First-principles data

| Compound | Space group | Theory | Remark | Result |
|---|---|---|---|---|
| PbTe | Cmcm | r²SCAN+rVV10 | - | stiffness matrix element C11 73.5 GPa; stiffness matrix element C12 2.9 GPa; stiffness matrix element C13 47.2 GPa; stiffness matrix element C22 47.3 GPa; stiffness matrix element C23 7.0 GPa; stiffness matrix element C33 75.4 GPa |
| YScZn2 | No. 123 | r2SCAN | - | electric field gradient (EFG) V_zz at zinc nuclei -0.98 ×10²¹ V/m²; η_Q(Zn) 0.00; absolute value of the nuclear quadrupole coupling constant of zinc 2.89 MHz; highest NQR transition frequency for Zn 0.866 MHz |
| Cs2TlV3F12 | P-1 | HSE06 | - | computed E_g (direct) 3.28 eV; computed band gap with SOC 3.24 eV |
| BaSr2MgSi2O8 | No. 164 | r2SCAN | - | m_e* (∥ ab) 0.40 m₀; electron effective mass along the c axis 0.51 m₀ |
| BaCoNb2O8 | No. 2 | HSE06 | - | computed VBM–CBM gap 3.01 eV |
| Na2SrPuBr8 | No. 10 | r²SCAN+U | - | magnitude of the spin contribution to the plutonium magnetic moment in the presence of SOC 3.85 μB; total spin moment M_spin with spin–orbit coupling (SOC) 3.88 μB per formula unit |
| MgPtO3 | R3c | r²SCAN with spin–orbit coupling | - | spin-splitting energy ΔE (VB) 150 meV; spin-orbit-induced spin splitting in the conduction band 36 meV; coefficient α of the linear-in-k spin splitting in the conduction band 0.36 eV Å |
| LuFe6Ga6 | No. 71 | r2SCAN | metallic, and in good metals electrons carry most of the heat | Pugh ratio (K/G) 1.80; compressional wave velocity 5.19 km/s; transverse wave speed c_T 2.93 km/s; mean sound velocity v_m 3.26 km/s; Debye temperature 402 K; minimum phonon thermal conductivity 1.1 W/m·K |
| Li2BaGeS4 | I-42m | r2SCAN | - | mean net atomic charge of Li from Bader analysis 0.90 e; mean net atomic charge of Ba from Bader analysis 1.51 e; mean net atomic charge of Ge from Bader analysis 1.46 e; mean net atomic charge of S from Bader analysis -1.19 e |
| Cs3In2Sb3 | No. 63 | r²SCAN+rVV10 | - | electric field gradient (EFG) V_zz at indium nuclei 3.39 ×10²¹ V/m²; η_Q(In) 0.75; absolute value of the nuclear quadrupole coupling constant of indium 63.3 MHz; highest NQR transition frequency for In 10.1 MHz |
| Sc3ZrBi4 | No. 65 | r²SCAN+rVV10 | - | mean net atomic charge of Sc from Bader analysis 1.53 e; mean net atomic charge of Zr from Bader analysis 1.50 e; mean net atomic charge of Bi from Bader analysis -1.52 e |
| C18H10O4 | P-1 | r²SCAN+rVV10 | - | minimum C–H interatomic distance 1.08 Å; minimum C–O interatomic distance 1.21 Å; nearest-neighbour C–C distance 1.35 Å |